With r2SCAN meta-GGA, we obtain for hexagonal LiWN₂ [P6₃/mmc, No. 194] a mean atomic volume of 9.6 Å³/atom. Calculations on orthorhombic KBaSiP₂ [Fmmm, No. 69] with r2SCAN meta-GGA yield a mean atomic volume of 30.6 Å³/atom. Calculations on Li4Bi2O5 [P2/c] with r2SCAN meta-GGA yield a mean atomic volume of 12.8 Å³/atom. With r2SCAN meta-GGA, we obtain for Li4TiAlB4 [R-3m] a mean atomic volume of 12.9 Å³/atom.